According to PBE, V6Rh7Al16 in I4/mmm, no. 139 has a computed gap between occupied and unoccupied bands at the sampled k-points (may overestimate the band gap, reported as 0 below 0.1 eV) of 0.00 eV.